Calculated properties

When rhombohedral Ni2RuPtAl4 (space group R-3m) is calculated with r²SCAN (remark: elastically unstable), the elastic constant C11 is 301 GPa, the elastic constant C12 is 163 GPa, the elastic constant C13 is 118 GPa, the elastic constant C33 is 317 GPa, the elastic constant C44 is 11.8 GPa and the elastic constant C14 is -70.4 GPa.
We ran r²SCAN on orthorhombic Ag7SeF5 (space group Cmcm) and found that its average partial charge on silver by Bader partitioning is 0.61 e, its average partial charge on selenium by Bader partitioning is -0.53 e and its average partial charge on fluorine by Bader partitioning is -0.75 e.